Calculated properties

Within PBE, a nanosheet of gold(I) chloride is found to have an ionization potential of 5.82 eV.